DFT results

(10-10)-oriented hexagonal SrPd2In surface (P6_3/mmc), slab thickness = 7.9 Å; r²SCAN; surface energy: 1.11 J/m²
Ag2CdSiS4 (I-42m), (100) surface, 13.8 Å film; SCAN+rVV10 (remark: doubtful: it includes the strain energy of another functional's geometry); surface energy: 0.84 J/m²